| formula | system | functional | remark | result |
|---|---|---|---|---|
| amorphous SiO2 with 1.4 free OH per nm² | ligand transfer O* + CH3COCl → O-CO(CH3)* + Cl*, which hands Cl to a top Si atom (originally bonded to 4 O), 1.45 nm² cell | ωB97M-V//r²SCAN+rVV10 | not checked against measurements; one patch of a glass that a learned potential made; the site is in a strained three-membered ring; the surface is metastable, as it has a lower form | adsorption energy before reaction (negative if bound) -0.97 eV; reaction energy (from the separated reactants to the product) -1.61 eV; reaction energy (from the separated reactants to the product, at the best site found) -1.75 eV |
| Ge(111), with one H on each top Ge atom | etch step (*Ge)SiI3 + HF(g) → *GeH + SiI3F(g) (HF breaking the last Si-Ge back bond), 1.25 nm² cell | r²SCAN+rVV10 | not checked against measurements | adsorption energy before reaction (negative if bound) -0.25 eV; reaction energy (from the separated reactants to the separated products) -0.67 eV; reaction energy (from the separated reactants to the adsorbed products, before desorption) -0.99 eV; desorption energy of the gaseous product 0.32 eV |
| H/Si(100)-(2×1) with one H at each end of every dimer | reaction Si-H* + LaCp3 → Si-La(C5H5)2* + CpH (ligand exchange on a hydrogen-ended surface), 1.18 nm² cell | HSE06-D3(BJ)//r²SCAN+rVV10 with a ωB97M-V cluster correction | not checked against measurements | adsorption energy before reaction (negative if bound) -0.90 eV; reaction energy (from the separated reactants to the separated products) 0.98 eV; reaction energy (from the separated reactants to the adsorbed products, before desorption) 0.35 eV; desorption energy of the gaseous product 0.63 eV |